## W (#229), surface step with line direction [010] on the (100) plane, vicinal model: unreconstructed (301), single-height steps, terrace width = 4.7 Å
RPBE on rescaled PBEsol geometries results
remark: such dipoles came out smaller than the few measured ones
step dipole moment per repeat unit (positive when it reduces the work function): 0.006 D